Simulation summary

Formula & System & Method & Length of the new H-P bond in the product [Å] \\
\hline
otherwise clean GaP(110) & reaction AsHC(CH3)3* → AsH* + H* + CH2C(CH3)2(g) (β-hydride elimination; the group's β H atom goes to a surface P atom that is bonded to its site) at two bonded surface atoms (Ga-AsHC(CH3)3 and P-H), 1.25 nm² cell & r2SCAN+rVV10 & 1.42 \\